Simulation summary

With r²SCAN, we obtain for AgAsSe2 (space group Cc, #9) a net spin moment of 0.00 μB/atom.

Calculations on UMoC2 (space group Pnma) with r²SCAN yield a highest magnetic moment on any atom of 0.95 μ_B, a μ_0M_s of 0.00 T, a magnitude of the spin polarization at the Fermi level of 0.0 % and a lowest energy among non-FM spin configurations, referenced to FM of -5 meV per magnetic atom.